Calculated properties

## ordered HfAs0.5P0.5 (R3m)
DFT-r2SCAN results
5d-projected local density of states at the Fermi level per eV per hafnium atom: 0.20
4s-projected local density of states at the Fermi level per eV per arsenic atom: 0.002
4p-projected local density of states at the Fermi level per eV per arsenic atom: 0.015
3p-projected local density of states at the Fermi level per eV per phosphorus atom: 0.012

## Pd3Pt2 (I4/mmm)
DFT-r2SCAN results
mean atomic volume: 15.1 Å^3/atom

## LaNiBC (P4/nmm)
DFT-r2SCAN results
ρλ figure of merit along the worst transport axis: 57.0 ×10⁻¹⁶ Ω m²

## AuGaO2 (P63/mmc)
r2SCAN+SOC results
r2SCAN band gap with spin-orbit coupling: 0.22 eV

## MgFe3Al9 (C2/m)
DFT-r2SCAN results
magnetization M: 0.37 Bohr magnetons per atom

## Ga2UCl6 (P21/c)
DFT-HSE06 results
maximum absolute site-projected moment within U spheres: 1.87 μ_B

## MoRh2Pt2 (C2/m)
DFT-r2SCAN results
bare plasma frequency ω_pl: 4.90 eV
r.m.s. Fermi speed: 3.59 ×10⁵ m/s
ρ·λ: 7.95 ×10⁻¹⁶ Ω m²
minimum plasma frequency: 4.45 eV
highest plasma frequency ω_p in any direction: 5.21 eV
ρλ product along the best axis: 7.14 ×10⁻¹⁶ Ω m²

## MnPd3In2 (Cmmm)
DFT-r2SCAN results
magnetization M: 0.00 Bohr magnetons per atom

## K2SCl4 (I4/mmm)
r2SCAN+rVV10 shifted to the HSE06 gap results
direct absorption onset at α = 1 μm⁻¹: 4.13 eV
calculated energy difference ΔE (absorption onset minus band gap): 0.70 eV
direct absorption onset at α = 10 μm⁻¹: 4.51 eV
absorption coefficient at 589 nm from direct transitions: 0.00 per μm
ideal PCE at 0.5 μm absorber thickness (direct transitions only): 0.4 %

## La6Sn2Ge (Amm2)
DFT-r2SCAN results
magnetization M: 0.11 Bohr magnetons per atom

## Mn3NbO8 (Cc)
r2SCAN+U results
D_calc: 4.76 g cm⁻³

## MnPd11 (Immm)
DFT-r2SCAN results
volume magnetization μ_0M: 0.53 T
spin polarization at the Fermi level: -51 %

## ordered Ba0.75Sr0.25C2O4 (P1)
DFT-r2SCAN results
elastic modulus c11: 83.9 GPa
elastic modulus c12: 40.0 GPa
elastic modulus c13: 26.3 GPa
elastic modulus c22: 49.0 GPa
elastic modulus c23: 27.6 GPa
elastic modulus c33: 89.6 GPa

## CaMg30CoO32 (P4/mmm)
r2SCAN+U results
magnetization M: 0.05 Bohr magnetons per atom

## La3Pt2ZnIn3 (P-62m)
DFT-r2SCAN results
hyperbolic spectral bandwidth Δ(ħω): 0.00 eV
average interband dielectric loss factor ε″ over the 800–2500 nm band: 42

## FeIBr (P-1)
r2SCAN+U+rVV10 results
electron mass 10° off the a-axis: 18 m_0
conduction-band effective mass at 7° to the b direction: 27 m_0
effective electron mass at 12° to the ab-plane normal: 47 m_0

## Cs2SeCl4 (I4/mmm)
r2SCAN+rVV10 results
first-neighbor distance r(Se–Cl): 2.47 Å
first-neighbor distance r(Cs–Cl): 3.50 Å

## Ba4YU3O12 (C2/m)
r2SCAN+U shifted to the HSE06 gap results
principal refractive index at 589 nm (5° from a): 2.14
n (λ = 589 nm, E nearly ⊥ ab): 2.33
refractive index along the b axis at 589 nm: 2.54

## TiNi12 (I4/mmm)
DFT-r2SCAN results
mean atomic volume: 11.2 Å^3/atom

## C12H9O3PSe (R3c)
r2SCAN+rVV10 results
calculated energy gap: 3.37 eV

## NbCoGa (P-62m)
DFT-r2SCAN results
volume magnetization μ_0M: 0.28 T
spin polarization at the Fermi level: 7 %

## KNaPa2S5 (I4/mcm)
DFT-HSE06 results
maximum absolute site-projected moment within Pa spheres: 0.85 μ_B

## CaCu4Zn8 (I4/mmm)
DFT-r2SCAN results
Cu–Cu nearest-neighbor distance: 2.47 Å
first-neighbor distance r(Cu–Zn): 2.51 Å
Zn–Zn nearest-neighbor distance: 2.61 Å
first-neighbor distance r(Ca–Zn): 3.05 Å

## CrMo2S4 (C2/c)
DFT-r2SCAN results
heat of formation: -0.88 eV atom⁻¹